Meep, on r2SCAN with the gap of HSE06 run on Ba9Pb16Zr6Ti2O25Se2S14 (space group Fmm2) finished: wire-grid polarizer extinction ratio at 365 nm = 42.9 dB, optical transmission through the wire-grid polarizer (WGP) at 365 nm = 62 %
Meep, on r2SCAN run on HfTaPt₄ (space group Amm2) finished: wire-grid polarizer extinction ratio at 365 nm = 51.8 dB, optical transmission through the wire-grid polarizer (WGP) at 365 nm = 56 %
Meep, on r2SCAN+U with the gap of HSE06 run on monoclinic TiO (space group C2/m) finished: wire-grid polarizer extinction ratio at 365 nm = 13.3 dB, optical transmission through the wire-grid polarizer (WGP) at 365 nm = 61 %
Meep, on r2SCAN+rVV10 with the gap of G0W0 from r2SCAN run on RhAsSe (space group P2₁3), gap: G0W0, wavelength: 365, period: 100, width: 30, height: 150 finished: wire-grid polarizer extinction ratio at 365 nm = 48.8 dB, optical transmission through the wire-grid polarizer (WGP) at 365 nm = 59 %
Meep, on r2SCAN+rVV10 with the gap of HSE06 run on MnAlSi (space group P4/nmm) finished: wire-grid polarizer extinction ratio at 365 nm = 33.6 dB, optical transmission through the wire-grid polarizer (WGP) at 365 nm = 46 %
Meep, on r2SCAN with the gap of G0W0 from r2SCAN run on Y₃Ta₃OsIr₄PtSb₆ (space group Pmm2), gap: G0W0, wavelength: 365, period: 100, width: 30, height: 150 finished: wire-grid polarizer extinction ratio at 365 nm = 47.6 dB, optical transmission through the wire-grid polarizer (WGP) at 365 nm = 61 %
Meep, on r2SCAN run on TaVMoSi₆ (space group P2) finished: wire-grid polarizer extinction ratio at 365 nm = 55.5 dB, optical transmission through the wire-grid polarizer (WGP) at 365 nm = 58 %
Meep, on r2SCAN run on ScCuSn (space group F4̄3m) finished: wire-grid polarizer extinction ratio at 365 nm = 32.1 dB, optical transmission through the wire-grid polarizer (WGP) at 365 nm = 65 %
Meep, on r2SCAN run on V2CoNi4 (space group C2/m) finished: wire-grid polarizer extinction ratio at 365 nm = 34.5 dB, optical transmission through the wire-grid polarizer (WGP) at 365 nm = 72 %
an index that was given by hand run on CaMg₂Sb₂ (space group P3̄m1), gap: HSE06, wavelength: 365, period: 100, width: 30, height: 150 (remark: a lower bound, with an index that was given by hand) finished: wire-grid polarizer extinction ratio at 365 nm = 67.6 dB
Meep, on r2SCAN run on Sc₂GeSe (space group R3̄m) finished: wire-grid polarizer extinction ratio at 365 nm = 23.3 dB, optical transmission through the wire-grid polarizer (WGP) at 365 nm = 66 %
Meep, on r2SCAN with the gap of HSE06 run on Hf₂CoRhSb₂ (space group I4̄2d) finished: wire-grid polarizer extinction ratio at 365 nm = 54.5 dB, optical transmission through the wire-grid polarizer (WGP) at 365 nm = 56 %
Meep, on r2SCAN+rVV10 with the gap of HSE06 run on PdAsSe (space group Pbcn) finished: wire-grid polarizer extinction ratio at 365 nm = 39.0 dB, optical transmission through the wire-grid polarizer (WGP) at 365 nm = 62 %
Meep, on r2SCAN+U with the gap of HSE06 run on SmCuO₃ (space group Pnma) finished: wire-grid polarizer extinction ratio at 365 nm = 15.6 dB, optical transmission through the wire-grid polarizer (WGP) at 365 nm = 69 %
Meep, on r2SCAN+rVV10 run on ZnSiBi₂ (space group I4̄2d) finished: wire-grid polarizer extinction ratio at 365 nm = 42.0 dB, optical transmission through the wire-grid polarizer (WGP) at 365 nm = 62 %
Meep, on r2SCAN with the gap of HSE06 run on half-Heusler ZrCoAs finished: wire-grid polarizer extinction ratio at 365 nm = 52.0 dB, optical transmission through the wire-grid polarizer (WGP) at 365 nm = 52 %
Meep, on r2SCAN run on CuGe3Si (space group P-3m1), gap: HSE06, wavelength: 365, period: 100, width: 30, height: 150 finished: wire-grid polarizer extinction ratio at 365 nm = 43.1 dB, optical transmission through the wire-grid polarizer (WGP) at 365 nm = 61 %
Meep, on r2SCAN run on La6Ga24Sb29 (space group P-3m1), gap: HSE06, wavelength: 365, period: 100, width: 30, height: 150 finished: wire-grid polarizer extinction ratio at 365 nm = 45.2 dB, optical transmission through the wire-grid polarizer (WGP) at 365 nm = 60 %
Meep, on r2SCAN run on Re3CoOs (space group Pmma), gap: HSE06, wavelength: 365, period: 100, width: 30, height: 150 finished: wire-grid polarizer extinction ratio at 365 nm = 45.0 dB, optical transmission through the wire-grid polarizer (WGP) at 365 nm = 62 %
Meep, on r2SCAN with the gap of HSE06 run on PbBi₂S₄ (space group R3̄m) finished: wire-grid polarizer extinction ratio at 365 nm = 51.8 dB, optical transmission through the wire-grid polarizer (WGP) at 365 nm = 52 %
Meep, on r2SCAN+rVV10 with the gap of HSE06 run on Li₃AgPb₂Te₄ (space group P3m1), gap: HSE06, wavelength: 365, period: 100, width: 30, height: 100 finished: wire-grid polarizer extinction ratio at 365 nm = 36.3 dB, optical transmission through the wire-grid polarizer (WGP) at 365 nm = 70 %
an index that was given by hand run on Hf₅Ge₃C (space group P6₃/mcm), gap: HSE06, wavelength: 365, period: 100, width: 30, height: 150 (remark: with an index that was given by hand) finished: wire-grid polarizer extinction ratio at 365 nm = 38.4 dB, optical transmission through the wire-grid polarizer (WGP) at 365 nm = 63 %, index of refraction of the film at 365 nm = 3.27, k (film, λ = 365 nm) = 2.51
Meep, on r2SCAN run on BiPtO (space group P4/nmm) finished: wire-grid polarizer extinction ratio at 365 nm = 30.1 dB, optical transmission through the wire-grid polarizer (WGP) at 365 nm = 66 %
Meep, on r2SCAN with the gap of VASP's G0W0 from r2SCAN run on ZnMn₃O₇ (space group R3̄), gap: G0W0, wavelength: 365, period: 100, width: 30, height: 150 finished: wire-grid polarizer extinction ratio at 365 nm = 2.2 dB, optical transmission through the wire-grid polarizer (WGP) at 365 nm = 93 %
Meep, on r2SCAN+U run on LiNi₄O₈ (space group C2/m), gap: own, wavelength: 365, period: 100, width: 30, height: 150 finished: wire-grid polarizer extinction ratio at 365 nm = 30.5 dB, optical transmission through the wire-grid polarizer (WGP) at 365 nm = 65 %
Meep, on r2SCAN with the gap of HSE06 run on Ca₁₂Al₈Sb₁₅As (space group Pm) (remark: a lower bound) finished: wire-grid polarizer extinction ratio at 365 nm = 67.6 dB
Meep, on r2SCAN with the gap of HSE06 run on Sr₃Mg₂CdZn₃Sb₆ (space group Pnma) finished: wire-grid polarizer extinction ratio at 365 nm = 42.8 dB, optical transmission through the wire-grid polarizer (WGP) at 365 nm = 62 %
Meep, on r2SCAN with the gap of HSE06 run on ScMgRhSn (space group F-43m) finished: wire-grid polarizer extinction ratio at 365 nm = 62.3 dB, optical transmission through the wire-grid polarizer (WGP) at 365 nm = 57 %
Meep, on r2SCAN+rVV10 with the gap of G0W0 from r2SCAN run on Li₂MgCdBi₂ (space group P4̄m2), gap: G0W0, wavelength: 365, period: 100, width: 30, height: 150 finished: wire-grid polarizer extinction ratio at 365 nm = 52.9 dB, optical transmission through the wire-grid polarizer (WGP) at 365 nm = 57 %
Meep, on r2SCAN with the gap of HSE06 run on Li₃LaSb₂ (space group P3̄m1) finished: wire-grid polarizer extinction ratio at 365 nm = 26.4 dB, optical transmission through the wire-grid polarizer (WGP) at 365 nm = 66 %
Meep, on r2SCAN+U with the gap of HSE06 run on RhIrWO₆ (space group P321) finished: wire-grid polarizer extinction ratio at 365 nm = 31.8 dB, optical transmission through the wire-grid polarizer (WGP) at 365 nm = 64 %
Meep, on r2SCAN with the gap of HSE06 run on Bi₂O₂Te (bismuth oxytelluride) (space group C2/m) finished: wire-grid polarizer extinction ratio at 365 nm = 39.8 dB, optical transmission through the wire-grid polarizer (WGP) at 365 nm = 62 %